DFT results

When β-NaFeO2-type FeLiO2 is calculated with r2SCAN+U, the rms displacement along one axis at 298 K (Li) is 0.107 Å, the rms displacement along one axis at 298 K (Fe) is 0.078 Å and the rms displacement along one axis at 298 K (O) is 0.088 Å. We ran r2SCAN+U on O3TiV [R-3, #148] and found that its rms displacement along one axis at 298 K (Ti) is 0.062 Å, its rms displacement along one axis at 298 K (V) is 0.061 Å and its rms displacement along one axis at 298 K (O) is 0.071 Å. When F10FrY3 [Fm-3m, #225] is calculated with r2SCAN, the rms displacement along one axis at 298 K (Fr) is 0.091 Å, the rms displacement along one axis at 298 K (Y) is 0.069 Å and the rms displacement along one axis at 298 K (F) is 0.100 Å. When Y6Zn23 [Fm-3m, #225] is calculated with r2SCAN, the rms displacement along one axis at 298 K (Y) is 0.085 Å and the rms displacement along one axis at 298 K (Zn) is 0.095 Å. When B2 ScRu [Pm-3m] is calculated with r2SCAN, the rms displacement along one axis at 298 K (Sc) is 0.076 Å and the rms displacement along one axis at 298 K (Ru) is 0.072 Å. We ran r2SCAN+rVV10 on AgHoTe2 [P-421m, #113] and found that its rms displacement along one axis at 298 K (Ag) is 0.157 Å, its rms displacement along one axis at 298 K (Ho) is 0.106 Å and its rms displacement along one axis at 298 K (Te) is 0.108 Å. When Y4N2Te2S [C2/m] is calculated with r2SCAN, the rms displacement along one axis at 298 K (Y) is 0.080 Å, the rms displacement along one axis at 298 K (N) is 0.083 Å, the rms displacement along one axis at 298 K (Te) is 0.096 Å and the rms displacement along one axis at 298 K (S) is 0.084 Å. We ran r2SCAN on AgCu2PS4 [I-42m] and found that its rms displacement along one axis at 298 K (Ag) is 0.158 Å, its rms displacement along one axis at 298 K (Cu) is 0.133 Å, its rms displacement along one axis at 298 K (P) is 0.084 Å and its rms displacement along one axis at 298 K (S) is 0.103 Å. We ran r2SCAN on BCaNi4 [P6/mmm, #191] and found that its rms displacement along one axis at 298 K (Ca) is 0.087 Å, its rms displacement along one axis at 298 K (Ni) is 0.084 Å and its rms displacement along one axis at 298 K (B) is 0.078 Å. We ran r2SCAN on Rb2SeO4 [Pnma] and found that its rms displacement along one axis at 298 K (Rb) is 0.146 Å, its rms displacement along one axis at 298 K (Se) is 0.115 Å and its rms displacement along one axis at 298 K (O) is 0.177 Å. We ran r2SCAN on Ta8W [I4/mmm, #139] and found that its rms displacement along one axis at 298 K (Ta) is 0.064 Å and its rms displacement along one axis at 298 K (W) is 0.060 Å. When CaMnSi2O6 [C2/c] is calculated with r2SCAN+U, the rms displacement along one axis at 298 K (Ca) is 0.091 Å, the rms displacement along one axis at 298 K (Mn) is 0.077 Å, the rms displacement along one axis at 298 K (Si) is 0.065 Å and the rms displacement along one axis at 298 K (O) is 0.084 Å.